| Formula | Theory | Remark | Zr interstitial/interstitialcy migration energy, [1-20] direction [eV] |
|---|---|---|---|
| Zr grain-boundary diffusion in fcc Al along the Σ5 (210)[001] symmetric tilt boundary | PBEsol | the same calculation in r2SCAN missed its lab check; may depend on the cell's width | 1.39 |